Computed values

According to r²SCAN, Eu2Be2SiO7 (P-421m) has a DOS effective mass m<sub>d</sub>* of the conduction band of 5.7 mₑ, an effective density of states in the conduction band at 300 K of 3.5e+20 cm^-3, a ΔE to next CB (same spin) of 0.00 eV, a ΔE from CBM to opposite-spin CBM of 3.92 eV, a valence-band hole effective mass of 3.3 mₑ and a m<sub>dh</sub>* of 1.9 mₑ.

According to r²SCAN, NaZnF<sub>3</sub> (Pnma, no. 62) has a DOS effective mass m<sub>d</sub>* of the conduction band of 0.50 mₑ, an effective density of states in the conduction band at 300 K of 8.9e+18 cm^-3, an energy difference between the first and second conduction bands of 2.49 eV, a valence-band hole effective mass of 1.9 mₑ, a m<sub>dh</sub>* of 6.0 mₑ and a valence band effective density of states N<sub>v</sub> at 300 K of 3.7e+20 cm^-3.

According to r2SCAN+U, CoSO<sub>4</sub> (I-4, no. 82) has a DOS effective mass m<sub>d</sub>* of the conduction band of 23 mₑ, an effective density of states in the conduction band at 300 K of 2.8e+21 cm^-3, a ΔE to next CB (same spin) of 0.00 eV, a valence-band hole effective mass of 3.8 mₑ, a m<sub>dh</sub>* of 3.3 mₑ and a valence band effective density of states N<sub>v</sub> at 300 K of 1.5e+20 cm^-3.

According to r2SCAN+rVV10, K2ReBr2Cl4 (C2/m) has a DOS effective mass m<sub>d</sub>* of the conduction band of 3.5 mₑ, an effective density of states in the conduction band at 300 K of 1.6e+20 cm^-3, a ΔE to next CB (same spin) of 0.04 eV, a valence-band hole effective mass of 2.2 mₑ, a m<sub>dh</sub>* of 3.3 mₑ and a valence band effective density of states N<sub>v</sub> at 300 K of 1.5e+20 cm^-3.